Simulation summary

formula  symmetry  method  result
O₄SiV₂  Fd3̄m  r2SCAN+U  average volume per atom 10.0 A^3/atom
La4Ga2Sn5  C2/m  r2SCAN meta-GGA  density 6.54 g/cm3; decomposition energy (negative if stable) 205 meV per atom; E_coh 4.05 eV/atom; N(EF) 0.46 per eV per atom
S₄Sn₃Sr  R3m  TASK  computed offset of the lowest direct gap above the band gap from the TASK meta-GGA 0.04 eV
MnSiZr  Pnma  r2SCAN+rVV10  formation energy per atom -0.79 eV/atom